First-principles data

MnCdS2 (space group P-4m2) / rev-vdW-DF2 (remark: not the ground state) / enthalpy of formation -0.42 eV atom⁻¹
C5H5FIN (space group P21/m) / r²SCAN+D3(BJ) / enthalpy of formation -0.29 eV atom⁻¹
cobalt zinc boride (Co3Zn2B2) (space group Cmmm, no. 65) / HSE06 (remark: doubtful: the cell isn't fully relaxed) / enthalpy of formation -0.13 eV atom⁻¹
Bi2TeI (space group R-3m, no. 166) / r²SCAN+D3(BJ) / enthalpy of formation -0.38 eV atom⁻¹
Pd3Au3In2 (space group Pmmm) / PBEsol / enthalpy of formation -0.38 eV atom⁻¹
intermetallic MgCdY6In4 (space group P4/mmm, no. 123) / PBEsol / enthalpy of formation -0.47 eV atom⁻¹
intermetallic Mo2Ag2CoAl3 (space group P4mm, no. 99) / LDA (remark: doubtful: it includes the strain energy of another functional's geometry) / enthalpy of formation 0.11 eV atom⁻¹
yttrium nickel silicide (YNi3Si2) (space group P6/mmm, no. 191) / PBEsol / enthalpy of formation -0.78 eV atom⁻¹
zirconium molybdenum chromium nitride (ZrMoCrN3) (space group Imm2, no. 44) / r²SCAN (remark: doubtful: it includes the strain energy of another functional's geometry) / enthalpy of formation -0.70 eV atom⁻¹
CdGeP2 (space group Amm2) / rev-vdW-DF2 (remark: doubtful: it includes the strain energy of another functional's geometry) / enthalpy of formation 0.03 eV atom⁻¹ [measured: CdGeP2 (I-42d): formation enthalpy -97.2 kJ/mol]
GeSe2 (germanium diselenide) (space group Pa-3, no. 205) / rev-vdW-DF2 / enthalpy of formation -0.10 eV atom⁻¹ [measured: GeSe2 (phase not stated): formation enthalpy -0.322 eV/atom (single crystal, 298.15 K, mean of two discrepant calorimetric methods, uncertainty 12 kJ/mol, fluorine combustion)]
indium gallium aluminum arsenide (InGa2Al3As6) (space group P3m1, no. 156) / PET-OMat-S (machine-learned potential) / enthalpy of formation -0.37 eV atom⁻¹